orthorhombic Co2NiIr in Cmcm / r2SCAN / maximum local magnetic moment 2.08 Bohr magnetons / volume magnetization μ0M 1.38 T / magnitude of the spin polarisation of the Fermi-level density of states 29 % / energy of the lowest non-ferromagnetic order relative to the ferromagnetic state 95 meV per magnetic atom
orthorhombic AgTaF8 in Pbcn / HSE06 / theoretical band gap 2.87 eV
rhombohedral YAl3C3 in R3m / r2SCAN / ρ 3.90 g cm⁻³ / energy relative to competing phases 36 meV per atom / atomization energy per atom 5.79 eV/atom
hexagonal Hf5Si3N in P6_3/mcm, (10-10)-oriented surface / r2SCAN / surface formation energy 2.17 J m-2
monoclinic Y6Mg6N4Se7Br2F2 in C2/m, (20-3)-oriented surface / r2SCAN / surface formation energy 0.55 J m-2
cubic CeCu4Ag in F-43m / r2SCAN / ρ 9.01 g cm⁻³ / energy relative to competing phases -20 meV per atom / atomization energy per atom 3.89 eV/atom / DOS at the Fermi level 0.64 per eV per atom
hexagonal LuZr2TaPbC3 in P6_3mc / r2SCAN / compression modulus 155 GPa
cubic NiPdAl2 in Fm-3m / r2SCAN / compression modulus 173 GPa